Calculated properties

[PBEsol] YGa2 in P6/mmm, +3.6% biaxial strain in the (0001) plane, other dimensions held: electronic density of states near the Fermi level (within about 0.2 eV) = 0.515 states/eV per atom, Fermi-surface average of v_F = 5.615 10⁵ m/s, Drude plasma energy ħω_p averaged over directions = 4.675 eV, in-plane Drude plasma frequency = 5.063 eV, c-axis Drude plasma frequency = 3.781 eV, orientationally averaged ρλ figure of merit = 15.10 10⁻¹⁶ Ω m²